* amorphous oxide with a metal composition of In:Ga:Zn = 2:1:2, In atom (bonded to 6 O at 2.10 to 2.24 Å), defect-free, quenched sample 5: r2SCAN (remark: such values missed their lab check, which had only other elements; a learned potential made the glass) quadrupole coupling constant C_Q of ¹¹⁵In 135 MHz, EFG tensor asymmetry 0.70
* bixbyite In2O3 (space group Ia-3), (C(O) + Mo(In)) complex, in its lowest form at each charge: HSE06 (remark: not checked against measurements) formation enthalpy change ΔHf of the defect (q = +3, EF = E_VBM) at -1.5% hydrostatic volumetric strain 80 meV, formation enthalpy change ΔHf of the defect (q = +3, EF = E_VBM) at +1.5% hydrostatic volumetric strain -91 meV, E_f(ε) − E_f(0) for charge state q = +3 with EF at the VBM, biaxial strain ε = -2% in the (001) plane, most favorable orientation 39 meV, E_f(ε) − E_f(0) for charge state q = +3 with EF at the VBM, biaxial strain ε = +2% in the (001) plane, most favorable orientation -143 meV, formation enthalpy change of the defect in charge state +3 with uniaxial loading along [110] to -1% strain, preferred orientation, Fermi energy at the valence-band edge -4 meV, formation enthalpy change of the defect in charge state +3 with uniaxial loading along [110] to +1% strain, preferred orientation, Fermi energy at the valence-band edge -61 meV
* amorphous oxide with a metal composition of In:Ga:Zn = 1:4:1, O atom (bonded to 3 Ga; 3.02 Å from the defect) at an O vacancy holding one H (charge -1; as H on metal; the missing O was bonded to 3 Ga; nearest metals Ga at 1.7 Å, Ga at 1.7 Å, Ga at 1.7 Å, Ga at 3.5 Å and Ga at 3.7 Å): r2SCAN (remark: such values missed their lab check; a learned potential made the glass; metals trap two of the electrons, and in HSE06 such forms are almost never as stable as charge +1) ¹⁷O quadrupolar coupling constant C_Q 4.33 MHz, EFG tensor asymmetry 0.49
* adsorbate-free β-Si3N4(0001), surface Si atom (bonded to 3 N, and to O of the adsorbate; 0.3 Å below the adsorbate-free surface's top heavy atom; Si-N 1.62 to 1.80 Å, Si-adsorbate O 1.71 Å) beside intact adsorbed Mo(CO)6, coverage 0.67 per nm²: HSE06 ΔSCF on r2SCAN+rVV10 geometries (remark: its lab check passed, but had no case like this; the surface is metastable, as it has a lower form; at best metastable, as a reacted form is lower) binding energy Eb of the silicon 2p3/2 level with respect to the vacuum level of the surface without adsorbates (calibrated to one measured line) 106.78 eV, Si 2p3/2 BE shift from the substrate signal -0.03 eV
* Ge(100)-2×1 with the dangling bond of every dimer atom saturated by one H, etch step (*Ge)2(*GeH)Ge• + Cl2(g) → (*Ge)2(*GeH)GeCl + Cl(g) (the dangling bond taking Cl from Cl2), 1.28 nm² cell: r2SCAN+rVV10 (remark: not checked against measurements; other bonds change too; without the halogen atom's spin-orbit coupling) overall reaction energy (isolated reactants to isolated products) -1.22 eV, E(adsorbed products) − E(separated reactants) -2.86 eV
* wurtzite AlN, (Ca(Al) + Hf(Al)) complex, charge -1, spin 1/2, about C1 symmetry, nucleus: Al with 4 N at 1.87 to 1.90 Å, 5.33 Å from the atom with the most spin: r2SCAN on HSE06 geometries e²qQ/h of ²⁷Al 2.20 MHz, Voronoi spin population of the atom 0.009 electrons
* 2H-MoSe2 (P63/mmc) with Tc on 4.17% of the Mo sites (6.7×10²⁰ cm⁻³), bulk layered crystal, periodic array of neutral dopants, at the undoped r2SCAN+rVV10 lattice, site symmetry mm2, no spin-orbit coupling: TASK on r2SCAN+rVV10 geometries (remark: not checked against measurements; another form is close in energy, and other methods may prefer it) energy of the conduction-band valley on the K→H line at 0.25 of its length relative to the CB minimum, undoped host 0.033 eV, K valley depth below the valence band maximum (undoped host) 0.329 eV, Δ depth of the K valence valley below the valence band edge, doped vs. undoped -0.005 eV
* zinc-blende AlAs (space group F-43m), interstitial P, charge -1: r2SCAN on-site force constant of P along the softest direction 7.1 eV/Å², intermediate principal value of the onsite force-constant tensor Φii of the phosphorus atom 7.6 eV/Å², on-site spring constant k_max of phosphorus in the direction of greatest stiffness 19.1 eV/Å²